DFT results

formula; space group; system; theory; remark; result
CoSmSb₂; P4/nmm, tetragonal; -; BEEF-vdW; doubtful; "density of states within about 0.4 eV of the Fermi energy 1.845 states/eV per atom; spin polarization near the Fermi level 68.19 %; largest single-site spin moment (m_max) 5.421 Bohr magnetons"
BaHfP2; R-3m; (11-20) surface, 3.9 Å film; PET-OMat-S (machine-learned potential); -; surface energy γ 0.52 J/m^2
BaIrGe; P4/nmm; (100) surface, 4.2 Å film; r2SCAN+SOC; doubtful: it includes the strain energy of another functional's geometry; surface energy γ 0.84 J/m^2
L12 Pt3Sn; Pm-3m; (311) surface, 6.0 Å film; DFT-HSE06; doubtful: it includes the strain energy of another functional's geometry; surface energy γ 1.71 J/m^2
AlAg₆; R3̄, rhombohedral; (0001) surface, slab thickness = 4.7 Å; HISS; -; vacuum work function 4.41 eV
BiCu₂YO₂Se₂; P4mm, tetragonal; -; DFT-r2SCAN; -; "cell parameter a 3.891 Å; lattice constant c 8.880 Å"
K2TeBr4I2; C2/m; -; DFT-PBEsol; -; bulk modulus K 11 GPa
Co₃Mo; Pmmn, orthorhombic; (100) surface, slab thickness = 6.0 Å; DFT-r2SCAN; doubtful; vacuum work function 4.78 eV
Pt₃Rh; Pm3̄m, cubic; (111) surface, slab thickness = 9.0 Å; DFT-r2SCAN; doubtful; density of states within about 0.2 eV of the Fermi energy 1.917 states/eV per atom
NiPS; Pca2₁, orthorhombic; neutral Ni vacancy (VNi), supercell of 24 atoms; rSCAN; -; density of states within about 0.4 eV of the Fermi energy 0.446 states/eV per atom
Mg₂BaS₃; Immm, orthorhombic; (010) surface, slab thickness = 7.7 Å; DFT-HSE06; -; calculated bandgap 2.53 eV
NbScSr₂O₆; C2/m, monoclinic; O-site N (NO) (5-fold site), substitution level 1/24; DFT-r2SCAN; -; "calculated largest E_g near the Fermi energy 1.754 eV; calculated HOMO-LUMO energy gap ΔE_HL 1.024 eV"